compound, symmetry, case, theory, remark, surface energy [J/m²]
hexagonal Rb2Te2(11-20) surface, No. 189, -, r2SCAN+rVV10, may be polar, 0.30
Sr2Fe3Sb(PO4)6, R3, (01-12) surface, r2SCAN+U+rVV10, may be polar, 1.05
orthorhombic SrTeO4(110) surface, No. 60, -, r²SCAN, perhaps lowered by a distortion, 0.69
orthorhombic Sc4GaTe(101) surface, No. 62, -, r²SCAN, -, 1.03
trigonal SrGeTeO6(0001) surface, No. 149, -, r²SCAN, -, 1.05
tetragonal TaRu2(001) surface, No. 139, -, r²SCAN, -, 2.10
In2Ti2O7, C2/m, (010) surface, r²SCAN, -, 1.17
trigonal GaAl2P3(11-20) surface, No. 156, -, r²SCAN, -, 1.00